Simulation summary

compound	space group	case	theory	remark	result
Cs2PbSe2O8	R-3m	-	r2SCAN	without LO-TO splitting	top zone-centre optical mode 911 cm^-1
orthorhombic ordered YIn<sub>0.5</sub>Al<sub>0.5</sub>	No. 38	lattice fixed to that of Y<sub>2</sub>InSn	HSE06	-	computed band gap E<sub>g</sub> 0.00 eV